Ba2 Pt1 Sb2(112) surface in C2/m, monoclinic | r2SCAN+rVV10 | E_surf 0.63 J m⁻²
Mn3Pd5Sn2 in R-3m, (10-11) surface | r2SCAN | E_surf 1.37 J m⁻²
Al5 Fe6 Ga1(010) surface in C2/m, monoclinic | r2SCAN | E_surf 1.68 J m⁻²
spinel Lu2CdSe4(311) surface | r2SCAN | E_surf 0.66 J m⁻²
Rh9 Te16(101) surface in P2/m, monoclinic | r2SCAN+rVV10 | E_surf 0.50 J m⁻²
Ta2MoBe2 in P4/mbm, (101) surface | r2SCAN | E_surf 3.40 J m⁻²
Al2 Ca5 Sb6(041) surface in Pbam, orthorhombic | r2SCAN | E_surf 0.60 J m⁻²
Bi1 Rh1 Te1(100) surface in P2_13, cubic | r2SCAN | E_surf 0.74 J m⁻²